Simulation summary

Within r2SCAN+rVV10, a neutral Zn atom on Ga's site in bare GaP (001) slab with a mixed-dimer 2×4 reconstruction (2.36 nm² supercell) is found to have an average Zn-host bond distance d_avg (surface atomic layer) of 2.43 Å, a mean length of the Zn atom's bonds to the host (in the second atomic layer (a fourfold site next to one cation)) of 2.42 Å, a mean length of the Zn atom's bonds to the host (in the second atomic layer (a fourfold site next to two cations)) of 2.46 Å, a mean length of the Zn atom's bonds to the host (in the second atomic layer (a threefold site next to one cation)) of 2.46 Å, a mean length of the Zn atom's bonds to the host (in the fourth atomic layer) of 2.40 Å and a mean distance from zinc in the sixth atomic layer to its bonded host neighbours of 2.35 Å.